DFT results

At the r²SCAN level, a Ga dangling bond (backed by three N) with added Cl near the interface of Al2SiO5 on GaN(0001) (Ga-face GaN(0001)/Al2SiO5, interface no. 1, 0.8 Å on the GaN side) (remark: one site in one model; shallow levels aren't counted; a lower structure may be missing; the passivant also bonds to other atoms) shows a defect charge q stable over the whole GaN bandgap of 0.00 e.